DFT results

Q: What does r2SCAN meta-GGA give for the (101) surface of TmPtGa (space group No. 62) (remark: on (101), next to Ga, Pt and Tm)?
A: The r2SCAN dissociative adsorption energy of N2 (adjacent fragments) is -0.31 eV.

Q: What does r2SCAN+rVV10 give for the (110) surface of Sr8Sb4OF2 (space group No. 139)?
A: The surface energy is 0.72 J/m^2.